DFT results

a-In-Zn-O (cation ratio In:Zn = 1:1), O atom (bonded to 4 In; 3.73 Å from the defect) at an O vacancy (charge +2; the missing O was bonded to 2 In and 2 Zn; nearest metals Zn at 2.1 Å, In at 2.3 Å, Zn at 2.5 Å, In at 3.0 Å and In at 3.6 Å)
functional: HSE06 on r2SCAN geometries
remark: such values missed their lab check; a learned potential made the glass; includes a lasting rearrangement of the glass
quadrupole coupling C_Q of ¹⁷O: -2.70 MHz

amorphous In-Ga-Zn-O (In:Ga:Zn = 3:2:1), O atom (bonded to 1 In and 2 Ga at 1.79 to 2.04 Å), pristine structure from quench run 7
functional: HSE06 on r2SCAN geometries
remark: such values missed their lab check; a learned potential made the glass
quadrupole coupling C_Q of ¹⁷O: 6.25 MHz

amorphous In-Ga-Zn oxide (In:Ga:Zn = 2:3:1), O atom (bonded to 2 In and 1 Ga; 2.81 Å from the defect) at an O vacancy holding one H (charge -1; as H on metal; the missing O was bonded to 2 In, 1 Ga and 1 Zn; nearest metals In at 2.1 Å, Zn at 2.1 Å, Ga at 2.3 Å, In at 2.9 Å and Ga at 3.4 Å)
functional: HSE06 on r2SCAN geometries
remark: such values missed their lab check; a learned potential made the glass; it may ionize in a larger cell; metals trap two of the electrons, and in HSE06 such forms are almost never as stable as charge +1
quadrupole coupling C_Q of ¹⁷O: 5.57 MHz

Ga2O3 in the amorphous phase, O atom (bonded to 3 Ga; 2.23 Å from the defect) at interstitial H (charge -1; as H on metal; nearest metals Ga at 1.7 Å, Ga at 1.8 Å, Ga at 2.6 Å, Ga at 2.9 Å and Ga at 3.2 Å)
functional: LAK on r2SCAN geometries
remark: such values missed their lab check; a learned potential made the glass; usually not the lowest form at this charge
quadrupole coupling C_Q of ¹⁷O: 4.74 MHz

a-In-Ga-O (cation ratio In:Ga = 2:1), O atom (bonded to 1 In and 3 Ga at 1.86 to 2.65 Å), pristine structure from quench run 4
functional: HSE06 on r2SCAN geometries
remark: such values missed their lab check; a learned potential made the glass
quadrupole coupling C_Q of ¹⁷O: 5.20 MHz

amorphous Ga-Zn oxide (Ga:Zn = 1:1), O atom (neighbours Ga at 1.79 Å (which has 4 O), Zn at 1.92 Å (4 O), Zn at 1.97 Å (4 O); 2.52 Å from the defect) at an O vacancy holding one H (charge -1; as H on metal; the missing O was bonded to 2 Ga and 1 Zn; nearest metals Ga at 1.2 Å, Ga at 1.8 Å, Zn at 2.1 Å, Ga at 3.4 Å and Ga at 3.7 Å)
functional: LAK on r2SCAN geometries
remark: such values missed their lab check; a learned potential made the glass; metals trap two of the electrons; the sign means little, as η is near 1
quadrupole coupling C_Q of ¹⁷O: -6.04 MHz
field-gradient asymmetry η: 0.95

a-In-Zn-O (cation ratio In:Zn = 1:3), O atom (bonded to 1 In and 3 Zn; 3.97 Å from the defect) at interstitial H (charge -1; as a hydroxyl; nearest metals Zn at 2.5 Å, In at 2.5 Å, Zn at 2.6 Å, In at 2.7 Å and Zn at 2.7 Å)
functional: r²SCAN
remark: such values missed their lab check; a learned potential made the glass; it may ionize in a larger cell; metals trap two of the electrons, and in HSE06 such forms are almost never as stable as charge +1
quadrupole coupling C_Q of ¹⁷O: -2.58 MHz
field-gradient asymmetry η: 0.88

amorphous In-Ga-Zn-O (In:Ga:Zn = 5:1:6), O atom (bonded to 2 In and 2 Zn; 3.27 Å from the defect) at an O vacancy holding one H (charge +1; as H on metal; the missing O was bonded to 2 In and 2 Zn; nearest metals In at 1.8 Å, In at 2.1 Å, Zn at 2.4 Å, Zn at 2.7 Å and Zn at 2.9 Å)
functional: r²SCAN
remark: such values missed their lab check; a learned potential made the glass; includes a lasting rearrangement of the glass
quadrupole coupling C_Q of ¹⁷O: -1.85 MHz
field-gradient asymmetry η: 0.71

a-In-Ga-O (cation ratio In:Ga = 1:5), O atom (bonded to 1 In and 2 Ga; to 2 In and 1 Ga without the defect; 2.33 Å from the defect) at interstitial H (charge -1; as a hydroxyl; nearest metals Ga at 2.2 Å, In at 2.6 Å, Ga at 2.8 Å, Ga at 2.8 Å and Ga at 3.1 Å)
functional: LAK on r2SCAN geometries
remark: such values missed their lab check; a learned potential made the glass; metals trap two of the electrons, and in HSE06 such forms are almost never as stable as charge +1; includes a lasting rearrangement of the glass
quadrupole coupling C_Q of ¹⁷O: 3.72 MHz

a-In-Zn-O (cation ratio In:Zn = 1:5), O atom (bonded to 1 In and 3 Zn; 3.13 Å from the defect) at interstitial H (charge -1; as H on metal; nearest metals Zn at 1.7 Å, Zn at 1.7 Å, Zn at 1.7 Å, Zn at 3.3 Å and Zn at 3.4 Å)
functional: HSE06 on r2SCAN geometries
remark: such values missed their lab check; a learned potential made the glass; usually not the lowest form at this charge
quadrupole coupling C_Q of ¹⁷O: 1.80 MHz

amorphous In-Zn oxide (In:Zn = 2:1), O atom (bonded to 3 In and 1 Zn; 3.65 Å from the defect) at an O vacancy holding two H (charge +2; as one H on metal and a hydroxyl; the missing O was bonded to 1 In and 2 Zn; nearest metals Zn at 1.7 Å, In at 2.1 Å, Zn at 2.5 Å, In at 3.4 Å and In at 3.5 Å)
functional: LAK on r2SCAN geometries
remark: such values missed their lab check; a learned potential made the glass
quadrupole coupling C_Q of ¹⁷O: 0.96 MHz

amorphous Ga-Zn oxide (Ga:Zn = 5:1), O atom (bonded to 2 Ga and 1 Zn; 3.75 Å from the defect) at an O vacancy holding one H (charge -1; as H on metal; the missing O was bonded to 3 Ga; nearest metals Ga at 1.8 Å, Ga at 1.8 Å, Ga at 2.5 Å, Ga at 3.4 Å and Ga at 3.7 Å)
functional: r²SCAN
remark: such values missed their lab check; a learned potential made the glass; metals trap two of the electrons
quadrupole coupling C_Q of ¹⁷O: 4.57 MHz
field-gradient asymmetry η: 0.55

a-In-Ga-O (cation ratio In:Ga = 3:1), O atom (bonded to 3 In at 2.06 to 2.11 Å), pristine structure from quench run 6
functional: r²SCAN
remark: such values missed their lab check; a learned potential made the glass
quadrupole coupling C_Q of ¹⁷O: 4.61 MHz
field-gradient asymmetry η: 0.49

amorphous In-Ga-Zn-O (In:Ga:Zn = 1:3:2), O atom (bonded to 2 Ga and 2 Zn; to 2 Ga and 1 Zn without the defect; 3.88 Å from the defect) at interstitial H (charge +1; as a hydroxyl; nearest metals Ga at 2.3 Å, Zn at 2.4 Å, Zn at 2.5 Å, Zn at 2.7 Å and Ga at 2.9 Å)
functional: HSE06 on r2SCAN geometries
remark: such values missed their lab check; a learned potential made the glass; includes a lasting rearrangement of the glass
quadrupole coupling C_Q of ¹⁷O: 2.21 MHz

amorphous In-Ga-Zn oxide (In:Ga:Zn = 2:1:1), O atom (bonded to 2 In and 1 Ga; 3.85 Å from the defect) at an O vacancy holding one H (charge -1; as H on metal; the missing O was bonded to 1 Ga and 2 Zn; nearest metals Zn at 1.6 Å, Ga at 1.6 Å, Zn at 2.6 Å, Zn at 2.7 Å and Zn at 3.4 Å)
functional: r²SCAN
remark: such values missed their lab check; a learned potential made the glass; it may ionize in a larger cell; metals trap two of the electrons, and in HSE06 such forms are almost never as stable as charge +1
quadrupole coupling C_Q of ¹⁷O: 4.95 MHz
field-gradient asymmetry η: 0.77

amorphous In-Ga-Zn-O (In:Ga:Zn = 10:1:1), O atom (bonded to 4 In; 3.23 Å from the defect) at an O vacancy holding two H (charge 0; as two H on metals; the missing O was bonded to 2 Ga and 1 Zn; nearest metals Ga at 1.6 Å, Ga at 2.1 Å, Zn at 2.1 Å, Ga at 3.2 Å and In at 3.5 Å)
functional: HSE06 on r2SCAN geometries
remark: such values missed their lab check; a learned potential made the glass; includes a lasting rearrangement of the glass
quadrupole coupling C_Q of ¹⁷O: -2.12 MHz

a-Ga-Zn-O (cation ratio Ga:Zn = 2:1), O atom (bonded to 3 Ga; to 2 Ga and 1 Zn without the defect; 3.67 Å from the defect) at an O vacancy holding one H (charge -1; as H on metal; the missing O was bonded to 2 Ga and 2 Zn; nearest metals Ga at 1.8 Å, Zn at 2.1 Å, Zn at 2.1 Å, Ga at 2.4 Å and Ga at 3.3 Å)
functional: r²SCAN
remark: such values missed their lab check; a learned potential made the glass; metals trap two of the electrons; includes a lasting rearrangement of the glass
quadrupole coupling C_Q of ¹⁷O: -3.52 MHz
field-gradient asymmetry η: 0.76

amorphous In-Ga-Zn-O (In:Ga:Zn = 1:1:2), O atom (bonded to 2 In and 1 Zn; 3.43 Å from the defect) at an O vacancy holding one H (charge -1; as H on metal; the missing O was bonded to 1 Ga and 2 Zn; nearest metals Zn at 1.6 Å, Ga at 1.7 Å, Zn at 2.1 Å, Zn at 3.2 Å and Ga at 3.3 Å)
functional: LAK on r2SCAN geometries
remark: such values missed their lab check; a learned potential made the glass; it may ionize in a larger cell; metals trap two of the electrons, and in HSE06 such forms are almost never as stable as charge +1
quadrupole coupling C_Q of ¹⁷O: 4.75 MHz

amorphous In-Ga-Zn oxide (In:Ga:Zn = 3:1:1), O atom (bonded to 3 In and 1 Zn at 1.96 to 2.18 Å), defect-free, quenched sample 6
functional: r²SCAN
remark: such values missed their lab check; a learned potential made the glass
quadrupole coupling C_Q of ¹⁷O: 1.77 MHz
field-gradient asymmetry η: 0.51

amorphous InGaZnO4 (cooled at 270 K/ps), O atom (bonded to 1 In, 1 Ga and 2 Zn; 3.78 Å from the defect) at an O vacancy (charge +2; the missing O was bonded to 1 In and 2 Ga; nearest metals Ga at 2.0 Å, In at 2.1 Å, In at 2.8 Å, Ga at 3.0 Å and Ga at 3.1 Å)
functional: LAK on r2SCAN geometries
remark: such values missed their lab check; a learned potential made the glass
quadrupole coupling C_Q of ¹⁷O: -1.07 MHz

amorphous In-Ga-Zn-O (In:Ga:Zn = 1:3:6), O atom (bonded to 2 In and 2 Zn; 2.80 Å from the defect) at an O vacancy holding one H (charge -1; as H on metal; the missing O was bonded to 3 In and 1 Zn; nearest metals In at 2.1 Å, Zn at 2.3 Å, In at 2.4 Å, In at 2.4 Å and In at 3.1 Å)
functional: r²SCAN
remark: such values missed their lab check; a learned potential made the glass; it may ionize in a larger cell; metals trap two of the electrons, and in HSE06 such forms are almost never as stable as charge +1
quadrupole coupling C_Q of ¹⁷O: 3.39 MHz
field-gradient asymmetry η: 0.54

a-In-Zn-O (cation ratio In:Zn = 5:1), O atom (bonded to 4 In at 2.08 to 2.20 Å), pristine structure from quench run 3
functional: r²SCAN
remark: such values missed their lab check; a learned potential made the glass
quadrupole coupling C_Q of ¹⁷O: 2.05 MHz
field-gradient asymmetry η: 0.75

amorphous In-Ga-Zn-O (In:Ga:Zn = 1:2:1), O atom (bonded to 2 In, 1 Ga and 1 Zn; to 1 In, 1 Ga and 1 Zn without the defect; 3.05 Å from the defect) at an O vacancy holding one H (charge -1; as H on metal; the missing O was bonded to 2 In and 1 Ga; nearest metals Zn at 1.6 Å, Ga at 1.7 Å, In at 2.3 Å, In at 2.5 Å and In at 3.7 Å)
functional: LAK on r2SCAN geometries
remark: such values missed their lab check; a learned potential made the glass; metals trap two of the electrons, and in HSE06 such forms are almost never as stable as charge +1
quadrupole coupling C_Q of ¹⁷O: 2.59 MHz

a-Ga-Zn-O (cation ratio Ga:Zn = 1:5), O atom (bonded to 4 Zn; 3.17 Å from the defect) at an O vacancy (charge 0; the missing O was bonded to 4 Zn; nearest metals Zn at 1.6 Å, Zn at 1.7 Å, Zn at 1.7 Å, Zn at 2.0 Å and Zn at 3.1 Å)
functional: LAK on r2SCAN geometries
remark: such values missed their lab check; a learned potential made the glass
quadrupole coupling C_Q of ¹⁷O: -2.15 MHz